| compound | symmetry | case | theory | volume [Å³ per atom] |
|---|---|---|---|---|
| Pb3ZnSn2Te6 | Amm2, #38 | - | r²SCAN | 32.7 |
| In2AlN3 | P-3m1, #164 | +1.6% biaxial strain in the (0001) plane | r²SCAN | 11.5 |
| LaPtNiZn | R3m, #160 | - | PET-OMat-S (machine-learned potential) | 19.8 |
| LaPd5P | P4/mmm, #123 | - | PET-OMat-S (machine-learned potential) | 17.5 |
| HgPb3S2Se2 | Pmm2 | - | HSE06 | 26.8 |
| Sc2GaN3 | P-3m1, #164 | - | PBEsol | 10.6 |
| NiAgCu3Al2 | Cm, #8 | - | r²SCAN | 12.8 |
| WRh2Al3 | P4/mmm | - | PET-MAD-S 1.6 (machine-learned potential) | 13.9 |